Calculated properties

Crystal; Symmetry; Theory; Volume [Å³ per atom]
Sn2Pb3S3Te2; R3m, rhombohedral; PBEsol; 27.7